First-principles data

Within HSE, PtSe₆TaTi (space group Cm) (at 0.5 GPa) is found to have a density of states within about 0.2 eV of the Fermi level of 0.281 states/eV per atom. Within BEEF-vdW, NiAu8 (space group I4/mmm) is found to have a density of states within about 0.2 eV of the Fermi level of 0.381 states/eV per atom. Within r²SCAN, Au₆LuY (space group Pmm2) is found to have a density of states within about 0.2 eV of the Fermi level of 0.316 states/eV per atom. HfFeAl5 (space group P4/mmm) (-1.2% biaxial strain in the (110) plane) was studied in r²SCAN (remark: doubtful: the average over energy may be far from the value at the Fermi level itself, and can even change the other way), where its density of states within about 0.2 eV of the Fermi level equals 0.360 states/eV per atom. Al₃Mo₂ (space group I4/mmm) (using the Fe₂Al₃ cell parameters) was studied in GGA-PBEsol (remark: doubtful), where its density of states within about 0.2 eV of the Fermi level equals 0.832 states/eV per atom. GdSn (space group Pm3̄m) (using the LaSn cell parameters) was studied in r²SCAN (remark: doubtful), where its density of states within about 0.2 eV of the Fermi level equals 1.195 states/eV per atom. C₅Si₂Ti₂W (space group R3m) (at 7.5 GPa) was studied in TM, where its density of states within about 0.2 eV of the Fermi level equals 0.322 states/eV per atom. YPt2B2C (space group I4/mmm) (+2% uniaxial strain along [001]) was studied in r²SCAN, where its density of states within about 0.2 eV of the Fermi level equals 0.351 states/eV per atom, its energy relative to the unstrained cell equals 5.045 meV/atom and its uniaxial stress, positive in tension equals 6.296 GPa.